We ran transition-state theory on r²SCAN+rVV10 on RuO4 adsorbed on a full inhibitor layer of butanoic acid (bound by nPrCOOH → C4H7O2* + ½ H2; 5.6 per nm²) on clean TiN(100) surface (slab cell with a surface area of 1.78 nm²) (remark: not checked against measurements; each molecule is taken to wait as the bound ion; the adsorbed precursor is ionized, so this holds only at about one per cell; with estimated vibrations) and found that its Arrhenius activation energy of molecular desorption at 250 °C is 1.16 eV, its log10 of the pre-exponential factor for molecular desorption in s⁻¹ at 250 °C is 15.4, its log10 of the molecular desorption rate constant in s⁻¹ at 150 °C is 1.5, its log10 of the molecular desorption rate constant in s⁻¹ at 250 °C is 4.2 and its log10 of the molecular desorption rate constant in s⁻¹ at 350 °C is 6.0. We ran transition-state theory on rev-vdW-DF2//r²SCAN+rVV10 on HfCl4 adsorbed on a full inhibitor layer of aniline (bound by aniline → C6H6N* + ½ H2; 3.7 per nm²), less one molecule per cell, on bare copper(110) (slab cell with a surface area of 1.08 nm²) (remark: not checked against measurements; with estimated vibrations) and found that its Arrhenius activation energy of molecular desorption at 250 °C is 1.99 eV, its log10 of the molecular desorption rate constant in s⁻¹ at 150 °C is -6.4, its log10 of the molecular desorption rate constant in s⁻¹ at 250 °C is -1.8 and its log10 of the molecular desorption rate constant in s⁻¹ at 350 °C is 1.2. When tetrakis(dimethylamido)hafnium adsorbed on a full inhibitor layer of 1-hexene (bound by BuCHCH2 → C6H11* + ½ H2; 3.4 per nm²) on bare W(110) (1.48 nm² cell) is calculated with transition-state theory on rev-vdW-DF2//r²SCAN+rVV10 (remark: not checked against measurements; with estimated vibrations), the Arrhenius activation energy of molecular desorption at 250 °C is 0.66 eV, the log10 of the molecular desorption rate constant in s⁻¹ at 150 °C is 11.2 and the log10 of the molecular desorption rate constant in s⁻¹ at 250 °C is 12.7. We ran transition-state theory on r²SCAN+rVV10 on tricarbonyl(cycloheptatriene)molybdenum adsorbed on hydroxylated monoclinic ZrO$_2$($\bar{1}$11) with 4.5 bridging OH nm⁻² (slab cell with a surface area of 1.33 nm²) (remark: not checked against measurements; a lower, reacted state exists; includes a rearrangement of the surface) and found that its Arrhenius activation energy of molecular desorption at 250 °C is 1.02 eV, its log10 of the pre-exponential factor for molecular desorption in s⁻¹ at 250 °C is 18.6, its log10 of the molecular desorption rate constant in s⁻¹ at 150 °C is 6.4, its log10 of the molecular desorption rate constant in s⁻¹ at 250 °C is 8.7, its log10 of the molecular desorption rate constant in s⁻¹ at 350 °C is 10.3 and its log10 of the molecular desorption rate constant in s⁻¹ at 450 °C is 11.4.